LAK gives gold on the magnesium site in magnesium dicarbide [P4_2/mnm, #136] (6.25% Au) a M_tot per cell of 1 Bohr magnetons and a highest spin magnetic moment among all atomic sites of 0.460 Bohr magnetons.

r²SCAN predicts that Co substituting for Te (4-fold site) in Ga2Te5 [I4/m] (1 in 20) has a M_tot per cell of 1 Bohr magnetons and a highest spin magnetic moment among all atomic sites of 1.343 Bohr magnetons.

r²SCAN gives fluorine on the oxygen site (site 2 of 3) in Na3NpO4 [Fmmm, #69] (1 in 16) a M_tot per cell of 9 Bohr magnetons and a highest spin magnetic moment among all atomic sites of 2.641 Bohr magnetons.

optB88-vdW gives cobalt on the gallium site in AgCd2GaS4 [Pmn2_1, #31] (1 in 4) a M_tot per cell of 3.914 Bohr magnetons and a highest spin magnetic moment among all atomic sites of 2.411 Bohr magnetons.

r²SCAN gives a neutral vacant oxygen site in A-site-ordered perovskite CaCu3Mn4O12 (40-atom cell) (remark: doubtful: the cells may be in different spin or electronic states, so their differences needn't come from the stated change) a M_tot per cell of 30 Bohr magnetons and a highest spin magnetic moment among all atomic sites of 3.085 Bohr magnetons.

SCAN+rVV10 predicts that Sb substituting for Se in CrSeI [P21/m] (1 in 8) has a M_tot per cell of 23 Bohr magnetons and a highest spin magnetic moment among all atomic sites of 3.157 Bohr magnetons.

TM gives a neutral Se vacancy in Cs2Mn3Se4 [Ibam] (36-atom cell) (remark: not the ground state) a M_tot per cell of 60 Bohr magnetons and a highest spin magnetic moment among all atomic sites of 4.397 Bohr magnetons.

TPSS gives phosphorus on the oxygen site (site 6 of 8) in Ga3AlSiO8 [Cm, #8] (1 in 16) a M_tot per cell of 1 Bohr magnetons and a highest spin magnetic moment among all atomic sites of 0.343 Bohr magnetons.